Simulation summary

* Si₃₀C₁₀O₅₅H₃₀ supercell representing OSG (SiCOH) with 1 terminal methyl per 3 Si, reaction Si-CH3 + CH3OH → Si-OCH3 + CH4 of one molecule with one Si-CH3 bond, at one 1.83 Å bond picked as typical, with the attacked Si bonded to O at 1.61, O at 1.62, O at 1.64 and C at 1.83 Å, and the leaving C to 3 H and 1 Si at angles of 110°, 111° and 112° to the bond, in the product: r2SCAN+rVV10 (remark: the glass is a bond-switching model) distance from the attacked Si to the molecule's O 1.61 Å